Task: estimate the DFT-r2SCAN result for the Mo-Al compound Mo3Al (space group #223) (Cr3Si structure, under uniaxial tensile stress along [100]).
Answer: separation of the neighboring molybdenum atoms pulled apart most under tensile loading to 0% strain 2.473 Å, separation of the neighboring molybdenum atoms pulled apart most under tensile loading to 1% strain 2.497 Å, separation of the neighboring molybdenum atoms pulled apart most under tensile loading to 2.5% strain 2.535 Å, separation of the neighboring molybdenum atoms pulled apart most under tensile loading to 5% strain 2.596 Å, separation of the neighboring molybdenum atoms pulled apart most under tensile loading to 7.5% strain 2.658 Å and separation of the neighboring molybdenum atoms pulled apart most under tensile loading to 10% strain 2.720 Å

Task: estimate the DFT-r2SCAN result for ordered Ga-for-Mo substitution (1 per 16 Mo sites) in Mo (space group #229) (uncharged Mo15Ga ordered cell, symmetry Pm-3m, pulled along [100] under uniaxial stress).
Answer: separation of the neighboring molybdenum atoms pulled apart most under tensile loading to 12.5% strain 3.615 Å, separation of the neighboring molybdenum atoms pulled apart most under tensile loading to 15% strain 3.702 Å and separation of the neighboring molybdenum atoms pulled apart most under tensile loading to 17.5% strain 3.749 Å